The band of the bend of OH bonded to Hf and Si (mixed with the Si-O stretch of O bonded to Hf and Si; the higher in wavenumber of 2 such; one mode per cell) at the reacting site after the step O-H* + HfCl4 → O-HfCl3* + HCl on α-quartz SiO2(10-10), vicinal silanol density 7.6 nm⁻² (slab model with a cell area of 1.3 nm²) was studied in PBEsol (remark: not checked against measurements; the product may have lower forms), where its infrared intensity per cell for polarization perpendicular to the surface equals 200 km/mol.